| formula | symmetry | case | theory | remark | result | expt. |
|---|---|---|---|---|---|---|
| ordered In$_{0.5}$Ga$_{0.5}$S | No. 31 | (100) slab, 5.7 Å thick | DFT (PBEsol) | - | electron affinity χ 4.75 eV | - |
| ordered W$_{0.75}$Mo$_{0.25}$Se$_2$ | No. 25 | substitutional Bi impurity at the Se site (Bi$_{\mathrm{Se}}$) (site 3 of 4), sublattice concentration 1/16 | r2SCAN+rVV10 | doubtful: the moment doesn't fit the electron count, so bands are partly filled on this k-mesh | calculated largest spacing between adjacent energy levels near the Fermi level 0.598 eV; calculated energy gap between occupied and unoccupied states 0.000 eV | - |
| Cu$_2$MgTi | No. 123 | (110) slab, 8.8 Å thick | DFT (PBE) | doubtful | magnetization M 0.08 Bohr magnetons per atom | - |
| ordered Sn$_{0.5}$Ge$_{0.5}$O$_2$ | No. 31 | - | PBE0@PBE | - | calculated largest spacing between adjacent energy levels near the Fermi level 3.618 eV; calculated energy gap between occupied and unoccupied states 3.618 eV | - |
| ordered Cd$_{0.25}$Hg$_{0.75}$Te | No. 215 | - | RPBE | - | cell volume per atom 38.4 Å³/atom | - |
| ordered In$_{0.5}$Al$_{0.5}$N | No. 8 | (010) slab, 5.0 Å thick | HSE06@PBE | - | calculated bandgap 1.80 eV | In0.5Al0.5N (alloy, wurtzite, P63mc): optical gap = 2.56 eV (film, sputtered on sapphire, degenerate n-type 10^20-10^21 cm-3, Burstein-Moss shifted) |
| Mo$_3$S$_8$Ta | No. 187 | neutral H interstitial (H$_{\mathrm{i}}$), 36-atom cell, μ$_i$ = μ$_i$(pure element) | optB86b-vdW | doubtful: it includes the strain energy of another functional's geometry | formation energy E$_f$ 1.40 eV | - |
| SSeSn | No. 156 | substitutional Cl impurity at the S site (Cl$_{\mathrm{S}}$) (site 3 of 3), sublattice concentration 1/12 | PBE+D3(BJ) | - | ΔE$_{sub}$ -0.40 eV | - |